DFT results

Task: estimate the DFT-r2SCAN result for an O atom (bonded to 3 In and 1 Zn; 3.21 Å from the defect) at interstitial H (charge +1; as a hydroxyl; nearest metals In at 2.6 Å, In at 2.7 Å, In at 2.8 Å, Ga at 2.8 Å and Zn at 2.9 Å) in melt-quenched amorphous InGaZnO$_4$ (quench rate 270 K/ps) (remark: such values missed their lab check; a learned potential made the glass; includes a lasting rearrangement of the glass).
Answer: C_Q(¹⁷O) 2.54 MHz and electric-field-gradient (EFG) asymmetry η 0.66